DFT results

Compound, Method, Remark, Result
a single Hf adatom on monolayer h-BN, HSE06//r2SCAN+rVV10, the same calculation in r2SCAN+rVV10 missed its lab check on barriers, minimum activation energy for surface diffusion by hopping 0.088 eV
one adsorbed Mn atom on an Pt(100) substrate, PBEsol, the same calculation in r2SCAN+rVV10 missed its lab check on barriers, minimum activation energy for surface diffusion by hopping 0.970 eV; energy barrier for the exchange mechanism with a surface atom 0.734 eV
Si monomer on bare ZrN(100), rev-vdW-DF2, the same calculation in r2SCAN+rVV10 missed its lab check on barriers; the program warned about an electronic state, minimum activation energy for surface diffusion by hopping 1.808 eV
"adsorbed Ag monomer on compressively strained Cu(100) (1.5%, biaxial)", r2SCAN+rVV10, not checked against measurements, minimum activation energy for surface diffusion by hopping 0.406 eV
a single Cu adatom on Ta(110) with Ge in a quarter of its top layer, RPBE, "not checked against measurements; the adatom is metastable, as it's lower once it enters or rearranges the surface; the clean slab's structure differs between functionals; the added element's arrangement is assumed", minimum activation energy for surface diffusion by hopping 0.366 eV
"Co/Rh(2 ML)/Ir(111) (single adatom, pseudomorphic film)", RPBE, not checked against measurements; the added element's arrangement is assumed, minimum activation energy for surface diffusion by hopping 0.223 eV
Sb on 1L 1T-PtS₂ (one adsorbed atom), HSE06//r2SCAN+rVV10, the same calculation in r2SCAN+rVV10 missed its lab check on barriers; assumes that the spin changes freely along the path; functionals disagree on its spin, minimum activation energy for surface diffusion by hopping 0.136 eV
a single Os adatom on bare TaC(100), r2SCAN+rVV10, this method missed its lab check on barriers, minimum activation energy for surface diffusion by hopping 0.367 eV